First-principles data

Formula; Space group; Method; Result
Sc2Se2S; Immm, No. 71; r2SCAN; "mean onsite force constant of the scandium atoms 118 N/m; mean onsite force constant of the selenium atoms 112 N/m; mean onsite force constant of the sulfur atoms 98 N/m"
Eu2SiO3Cl2; I4/m, No. 87; r2SCAN; "mean onsite force constant of the europium atoms 97 N/m; mean onsite force constant of the silicon atoms 732 N/m; mean onsite force constant of the oxygen atoms 304 N/m; mean onsite force constant of the chlorine atoms 52 N/m"